According to PBEsol, a single copper impurity atom in Hf2TaWC4 [P6_3/mmc] has a Cu solution enthalpy of 2.69 eV, a solution energy of Cu at the solubility limit of 2.69 eV, a relaxation volume of the Cu solute of 9.3 Å3 and a change in heat of solution ΔH_sol on going from the elemental reference to saturation of 0.00 eV.

At the HSE06 level, Ag2CuTaS4 [P-42m] shows a net spin moment of 0.00 μB/atom.

According to r2SCAN, ZnBeSnSiN4 [I-4] has a mean atomic volume of 10.6 Å³ per atom.

According to r2SCAN, Wadsley–Roth Nb12WO33 has a volumetric mass density of 4.75 g cm⁻³, an E_compound − E_competing phases of -4 meV atom⁻¹ and an energy of cohesion of 6.73 eV atom⁻¹.

At the HSE06 with spin-orbit coupling level, Na2Pb2TeSe2 [R-3m] shows a calculated VBM–CBM gap of 1.14 eV.

According to HSEsol, Hg4BeSe5 [I-4] has a calculated VBM–CBM gap of 0.57 eV.

At the r2SCAN, against HSE06's band edges level, a missing carbon atom (VC) in LiBeAl3Si33C36 [Cm] shows a donor ionization energy of 1.32 eV, an acceptor energy level EA measured from the top of the valence band of 2.19 eV and a min(ET − EV, EC − ET) for the deepest defect level of 1.34 eV.

At the r2SCAN+rVV10 level, La2PtSb2 [I-42d] shows a volumetric mass density of 7.99 g cm⁻³, an E_compound − E_competing phases of 39 meV atom⁻¹, an energy of cohesion of 5.37 eV atom⁻¹ and a DOS at the Fermi level of 0.10 per eV per atom.

At the r2SCAN+rVV10 level, Bi14O16(SO2)(SO4)4 [C2] shows a volumetric mass density of 7.67 g cm⁻³, an E_compound − E_competing phases of 41 meV atom⁻¹ and an energy of cohesion of 4.24 eV atom⁻¹.

According to r2SCAN+rVV10, CsRbPtGe2 [P-1] has a mean atomic volume of 30.6 Å³ per atom.

According to r2SCAN, Mg3Hf6N8 [P-3m1] has a volumetric mass density of 10.19 g cm⁻³, an E_compound − E_competing phases of 78 meV atom⁻¹, an energy of cohesion of 6.44 eV atom⁻¹ and a DOS at the Fermi level of 0.24 per eV per atom.

According to r2SCAN, Ag2MgSn3Se4S4 [C2/m] has a volumetric mass density of 5.19 g cm⁻³, an E_compound − E_competing phases of 3 meV atom⁻¹ and an energy of cohesion of 3.37 eV atom⁻¹.

At the r2SCAN+rVV10 level, Cs4Ag2VAsTe8 [P-1] shows a mean atomic volume of 38.5 Å³ per atom.

At the r2SCAN+rVV10 level, Ca2Be(SO4)F4 [Amm2] shows a net spin moment of 0.00 μB/atom.

According to r2SCAN, Ca3Re5O20 [I-4] has a mean atomic volume of 14.4 Å³ per atom.

According to r2SCANh, CsBa31Ti7PN32 [P1] has a net spin moment of 0.00 μB/atom.